Computed values

At the r2SCAN level, PtNi (Cm, #8) shows a volume of 13.2 Å³ per atom.

According to r²SCAN+U, Fe4NiCuO8 (C2/m, #12) has an elastic constant (C44) of 65.3 GPa, an elastic constant (C55) of 66.7 GPa, an elastic constant (C66) of 68.8 GPa, an elastic constant (C15) of -21.5 GPa, an elastic constant (C25) of 8.7 GPa and an elastic constant (C35) of -8.9 GPa.

At the r2SCAN level, Bi6Pd6Ca (Immm, #71) shows a formation energy of -0.30 eV per atom.

According to r²SCAN+rVV10, TiNbTe4 (P2/m) has a field gradient Vzz (Ti) of -3.62 ×10²¹ V/m², a field gradient's asymmetry (Ti) of 0.13, a quadrupole coupling size (Ti) of 21.6 MHz, a highest NQR line (Ti) of 4.63 MHz, a field gradient Vzz (Nb) of -7.27 ×10²¹ V/m² and a field gradient's asymmetry (Nb) of 0.11.

At the r2SCAN level, InTi2ScC (P4/mmm, #123) shows a plasma frequency of 2.81 eV, a rms Fermi velocity of 3.17 ×10⁵ m/s, a resistivity times mean free path of 20.3 ×10⁻¹⁶ Ω m², a lowest plasma frequency of 2.35 eV, a highest plasma frequency of 3.01 eV and a resistivity times mean free path along best axis of 17.1 ×10⁻¹⁶ Ω m².

According to r²SCAN+rVV10, InCrSe3 (Cmc21) has a hole mass (along b) of 0.29 m_e, a hole mass (along c) of 0.98 m_e and a hole mass (along a) of 1.2 m_e.

According to r2SCAN, Mg2SrF6 (P-31m, #162) has a field gradient Vzz (Sr) of -2.84 ×10²¹ V/m², a field gradient's asymmetry (Sr) of 0.00, a quadrupole coupling size (Sr) of 21.0 MHz, a highest NQR line (Sr) of 3.49 MHz, a field gradient Vzz (Mg) of 0.32 ×10²¹ V/m² and a field gradient's asymmetry (Mg) of 0.00.

According to r2SCAN, M'-type TaTmO4 has a mean Bader charge (Tm) of 2.27 e, a mean Bader charge (Ta) of 2.98 e and a mean Bader charge (O) of -1.31 e.

At the r²SCAN+rVV10 level, C14H18BrNO3S (P-1, #2) shows a field gradient Vzz (N) of -13.3 ×10²¹ V/m², a field gradient's asymmetry (N) of 0.66, a quadrupole coupling size (N) of 6.56 MHz, a highest NQR line (N) of 6.01 MHz, a field gradient Vzz (S) of 4.23 ×10²¹ V/m² and a field gradient's asymmetry (S) of 0.08.

At the r²SCAN+rVV10 level, In3Te (P6_3/mmc, #194) shows a states at the Fermi level of 0.38 per eV per atom.

According to r2SCAN, Mn8MoW3 (P3m1, #156) has a volume of 13.0 Å³ per atom.

According to r2SCAN, Ho2O3 (P-3m1, #164) (remark: 4f levels left out) has a gap slope with pressure of 12.1 meV/GPa, a calculated gap slope with log volume of -1.89 eV, a calculated least direct gap slope with log volume of -7.40 eV and a hydrostatic bulk modulus of 156 GPa. Experiment gives Ho2O3 (Ia-3) a bulk modulus of 134 GPa (293 K).